Simulation summary

formula & symmetry & functional & result \\
\hline
Pt$_{4}$Sn$_{5}$ & No. 194 & DFT (r2SCAN) & atomic volume 21.1 A^3/atom \\
Ti$_{3}$Co$_{2}$Ir & No. 164 & DFT (r2SCAN) & bulk modulus B$_{0}$ 188 GPa \\
C$_{4}$H$_{8}$N$_{2}$O$_{2}$ & No. 61 & r2SCAN+rVV10 & absolute value of eQV_zz/h at the nitrogen nucleus 3.15 MHz; position of the highest-frequency peak in the nitrogen NQR spectrum 2.70 MHz \\
Ti$_{2}$InN & No. 160 & DFT (r2SCAN) & Ti–N nearest-neighbor distance 2.08 Å; Ti–In nearest-neighbor distance 2.98 Å \\